Within vdW-DF-C09, Ca2CdN2 (space group I4/mmm) is found to have an average volume per atom of 16.8 A^3/atom. Within rev-vdW-DF2, a 2D slab of Sb2SeTe2 (space group C2/m) (1 layer) is found to have an electron affinity (EA) of 4.76 eV. Within HSE06 hybrid DFT, Mg3Y2CuAu (space group Amm2) is found to have an average volume per atom of 23.4 A^3/atom. The point defect Li_Mg in Sr2MgIr4Ge3 (space group P-4m2) (1 in 4) was studied in DFT (PBEsol), where its N(E) within ~0.4 eV of EF equals 0.371 states/eV per atom.